{"compound": "bismuth iridium fluoride (BiIrF8)", "space_group": "P2_1/m", "method": "HSE06", "theoretical smallest direct band-gap energy E_g,dir [eV]": 2.06}